First-principles data

| Crystal | Space group | Case | Theory | Remark | Result |
|---|---|---|---|---|---|
| bixbyite In2O3 | - | migration of the Si_In–V_In pair, path: the lowest for long-range travel, charge -2 | DFT-PBEsol | not checked against measurements | migration barrier 1.87 eV |
| CuAu-I ordered InGaAs2 | P-4m2 | Ti migration by the interstitial mechanism, an ordered alloy, path: the lowest for long-range travel within one plane, charge +2 | DFT-HSE06 | not checked against measurements | migration barrier 0.97 eV |
| 3C-SiC | F-43m | Ge migration by the vacancy mechanism, path: the lowest for long-range travel, on Si's site, paired with a vacancy of Si, charge 0 | DFT-HSE06 | not checked against measurements | migration barrier 5.32 eV; pressure derivative of the migration barrier, dE_m/dP 11.1 Å3; minimum ∂Em/∂ε_biax over orientations, (001) plane, tensile strain positive -341 meV/%; dE_m/dε for in-plane biaxial strain, (001) plane (ε > 0 in tension, max. over orientations) 34 meV/%; (∂Em/∂ε)_min over orientations, uniaxial stress along [110], tension positive -181 meV/%; max. dE_m/dε over orientations (uniaxial stress ∥ [110], tensile ε > 0) 52 meV/% |
| diffusion of the Co vacancy along the Σ3 (112)[1-10] symmetric tilt grain boundary in fluorite CoSi2 | - | - | RPBE | not checked against measurements | migration activation energy Ea,m parallel to [1-10] 1.45 eV; migration activation energy Ea,m parallel to [11-1] 3.20 eV; lowest-direction migration energy relative to bulk -0.87 eV; migration barrier in the easiest direction minus the bulk's, plus the segregation energy -1.58 eV |
| W | No. 229 | tungsten vacancy migration, diffusion of the material's own atoms | DFT-r2SCAN | not checked against measurements | migration energy for three-dimensional diffusion 1.90 eV |
| C | No. 227 | Cu_i diffusion, path: the lowest for long-range travel, charge 0 | DFT-PBEsol | - | migration barrier 0.15 eV |
| CaSi2 | No. 166 | Si_i center | DFT-r2SCAN | this method missed its lab check on diffusion in compounds | Em in the basal plane 0.10 eV; basal-plane diffusion activation energy Q, E_f + Em, stoichiometric composition at 300 °C 2.51 eV |
| TiSi2 | No. 70 | Ru_i diffusion, c > b > a | optB86b-vdW on r2SCAN geometries | not checked against measurements | energy barrier for migration parallel to [110] 0.39 eV; migration energy for three-dimensional diffusion 0.49 eV; highest saddle-point energy along the Ru diffusion path relative to bulk Ru 2.76 eV |